{"formula": "clean β-Si₃N₄(0001) surface", "case": "O atom (bonded to C, and to Si of the surface; one of 2 alike) of intact adsorbed Mo(CO)6, adsorbate coverage of 0.67 per nm²", "xc": "HSE06 ΔSCF on r2SCAN+rVV10 geometries", "remark": "its lab check passed, but had no case like this; the surface is metastable, as it has a lower form; at best metastable, as a reacted form is lower", "EB(O 1s) (adsorbate-free surface E_vac = 0, calibrated to one experimental line) [eV]": 538.03}
{"formula": "a-In₂O₃", "case": "one He atom, at one cell's bottleneck, in a ring of 5 In and 5 O atoms, centred 1.41 Å from the nearest atom of the undisturbed glass, closest contact He to O 2.04 Å", "xc": "PBE0-D3(BJ) on r2SCAN+rVV10 geometries", "remark": "not checked against measurements; a learned potential made the glass; bonds of the glass change", "overall permeation barrier along the optimal minimum-energy path (MEP) through the glass, referenced to the isolated gas species [eV]": 1.63, "diffusion barrier (highest point on the lowest-barrier path through the glass, relative to the lowest-energy site) [eV]": 1.19}